Simulation summary

Within mBEEF, WCaSrO₅ (space group P1) is found to have an energy relative to the composition-weighted average of Ca₂WO₅ and Sr₂WO₅ in their C2 forms of 8.064 meV/atom.